Calculated properties

[r2SCAN] Mn17S18 (space group R-3m): bulk modulus = 73 GPa
[r2SCAN] HfNiRu2B (space group P4/mmm) (remark: metallic, and in good metals electrons carry most of the heat): bulk over shear modulus = 1.92, longitudinal sound speed = 5.96 km/s, transverse sound speed = 3.31 km/s, mean sound speed = 3.68 km/s, Debye temperature = 466 K, minimum lattice thermal conductivity = 1.3 W/(m K)
[r2SCAN] Nb3O (space group R-3c): density = 8.22 g/cm³
[r2SCAN] V2WSi6 (space group C222): nearest neighbours (Si–Si) = 2.44 Å, nearest neighbours (V–Si) = 2.48 Å, nearest neighbours (W–Si) = 2.55 Å